Calculated properties

α-Al₂O₃(0001) slab with a fluorinated surface holding 15.3 F per nm², reaction Al* + F* + Sn(acac)2(g) → Al(acac)* + SnF(acac)(g) at a top Al atom (originally bonded to 3 O and 3 F), 1.37 nm² cell
functional: HSE06-D3(BJ)//r²SCAN+rVV10
remark: not checked against measurements
reaction energy ΔE for taking up the ligand: 1.18 eV

homogeneous gas reaction of MoO₂F₂ with CO yielding MoOF₂ and CO₂ by transfer of an oxygen atom
functional: ωB97X-D3(BJ)
activation entropy ΔS‡ at 298 K and 1 bar (triplet pathway, relative to isolated reactants): -117.9 J/(mol K)
ZPE term in the triplet-channel enthalpy barrier referenced to infinitely separated reactants: -0.1 kJ mol⁻¹

a free-standing (100) film of 6 cation layers cut from rutile (P42/mnm) TiO2, 2×2 cell, with 3 NH3 taken up on each face per 54 Å² cell
functional: r²SCAN+rVV10
remark: not checked against measurements
surface excess stress parallel to the cell edge of length 5.90 Å (positive values indicate tension): 0.49 N/m
surface stress perpendicular to the 5.90 Å cell edge (tensile positive): -1.64 N/m
absolute shear surface stress along the 5.90 Å lattice vector: 0.00 N/m

bare Mo(110), surface Mo atom (bonded to 10 Mo, and to O of the adsorbate; 0.1 Å above the adsorbate-free surface's top heavy atom; one of 3 alike) beside reacted MoO2Cl2 (split into ClMo (on Mo), 2 × O (on Mo) and Cl (on Mo)), coverage 0.89 per nm²
functional: PBEsol ΔSCF on r²SCAN+rVV10 geometries
remark: its lab check passed, but had no case like this; other products may be lower
Fermi-referenced Mo 3d5/2 XPS binding energy calibrated to a single measured peak: 227.96 eV
Mo 3d5/2 relative binding energy (substrate line set to zero): 0.06 eV

elementary step HCl(ads) + O(ads) → OH(ads) + Cl(ads) on Ru(0001)
functional: r²SCAN+rVV10//rev-vdW-DF2
remark: the same calculation in rev-vdW-DF2 missed its lab check; a lower minimum lies just before the saddle; the top lies below the separated reactants or products
activation energy relative to the separately adsorbed reactants: -0.09 eV

F-covered Cu(110) at a coverage of 8.4 F atoms/nm², starting from the clean surface, reaction 1/2 F2(g) → F(surface), 0.72 nm² cell
functional: rev-vdW-DF2//r²SCAN+rVV10
remark: r2SCAN+rVV10 missed its lab check
avg. reaction energy, zero to current coverage: -2.91 eV
coverage-averaged reaction energy, 5.6 nm⁻² → this coverage: -2.55 eV

product complex of the gas-phase reaction MoOCl4 + Si(OCH3)(OSiH3)3 → MoO(OSi(OSiH3)3)Cl3 + CH3Cl, singlet; second reactant: a molecular model of a methoxy group; surface modeled: silica
functional: ωB97M-V//ωB97X-D3(BJ)
remark: not checked against measurements
enthalpy minus the summed enthalpies of the isolated reactants, all at 298 K: -89.9 kJ mol⁻¹

gaseous IrO2⁺, singlet, cation of: iridium dioxide
functional: r²SCAN-D4//ωB97X-D3(BJ)
ΔE(singlet → triplet) excluding zero-point energy: 0.07 eV

GaMe3 adsorbed on amorphous SiO2 with 4.1 F per nm², coverage 0.69 per nm², intact
functional: RPBE-D3//r²SCAN+rVV10
remark: not checked against measurements; one small patch, and a learned potential made the glass; the surface is metastable, as it has a lower form
adsorption energy (negative if bound): -0.48 eV

elementary step HCN* + * → CH* + N* on Al₃Ta(110) with Al termination
functional: rev-vdW-DF2
C–N distance in the transition state, breaking bond: 1.94 Å
rigid-slab imaginary frequency at the first-order saddle point, given as a positive number: 467 1/cm
net atomic Bader charges summed over the adsorbate in the transition state: -3.10 e
zero-point energy contribution to the forward activation barrier: -0.06 eV

amorphous InGaZnO4 of low density (5.53 g/cm³), O atom (neighbours Ga at 1.81 Å (which has 4 O), In at 2.11 Å (6 O), In at 2.34 Å (5 O); 3.36 Å from the defect) at an O vacancy (charge +2; the missing O was bonded to 1 Ga and 2 Zn; nearest metals Zn at 2.3 Å, Ga at 2.3 Å, Ga at 3.0 Å, Zn at 3.2 Å and Ga at 3.8 Å)
functional: LAK ΔSCF on r²SCAN geometries
remark: not checked against measurements; a learned potential made the glass; includes a lasting rearrangement of the glass; without the cell's charged background, about 0.2 eV higher per unit of positive charge
EB(O 1s) − ⟨EB(O 1s, defect-free film)⟩: -0.13 eV

amorphous In-Zn oxide (In:Zn = 1:1), O atom (bonded to 3 In and 1 Zn; 3.17 Å from the defect) at interstitial H (charge +1; as a hydroxyl; nearest metals Zn at 2.4 Å, In at 2.5 Å, Zn at 2.6 Å, In at 2.6 Å and In at 2.7 Å)
functional: DFT (r2SCAN)
remark: not checked against measurements; a learned potential made the glass; without the cell's charged background, about 0.2 eV higher per unit of positive charge; with the core hole its sign may differ
O 1s binding energy shift in the initial-state approximation, relative to the O mean in the pristine film: -0.12 eV
initial-state contribution to the O 1s binding energy shift, referenced to the same atom with no defect present: -0.05 eV

interstitial C at the metastable form of the Σ5 (310)[001] symmetric tilt grain boundary in θ-CuAl2, one solute atom per 0.91 nm²
functional: DFT (r2SCAN)
remark: not checked against measurements; a lower structure may exist
Rice-Wang embrittlement energy per solute atom, signed negative for embrittlers and positive for cohesion enhancers, solute at its lowest-energy site on either fracture surface: 0.08 eV
Δ(2γ_int), solute at its most stable site on either fracture surface: 0.01 J m-2
FS segregation energy of the solute from an interstitial site in bulk CuAl₂, minimum-energy site on either fracture surface (negative = bound): -0.60 eV

a free-standing (010) film of 5 cation layers cut from polar orthorhombic (Pca21) HfO2, polar axis c, bare
functional: LDA on r²SCAN+rVV10 geometries
remark: not checked against measurements; it may have no barrier to the lower form; only metastable
surface energy γ (mean of both faces): 2.28 J m-2
total energy relative to the bulk m-phase (P21/c): 797.8 meV per cation
magnitude of the vacuum-level step across the film: 0.03 eV

the reaction CH3CH* → CH3C* + H* on Si-terminated tetragonal WSi2(112)
functional: rev-vdW-DF2
remark: not checked against measurements; the surface itself rearranges
reaction energy relative to isolated adsorbed species, without coadsorbate interactions: -0.35 eV

amorphous indium-gallium oxide (1:5 In:Ga), O atom (bonded to 2 In and 2 Ga at 1.89 to 2.26 Å), defect-free, quenched sample 2
functional: HSE06 on r²SCAN geometries
remark: such values missed their lab check; a learned potential made the glass
oxygen-17 quadrupolar coupling C_Q: -2.28 MHz